{"compound": "defect complex of an oxygen vacancy and an added nitrogen atom near the a-Al2O3/a-InGa3Zn2O8 heterointerface", "system": "1.1 Å into the amorphous InGa3Zn2O8 from interface 1", "method": "HSE06", "remark": "one site in one model", "IAO charge of the N atom, charge state +3 [e]": -0.10}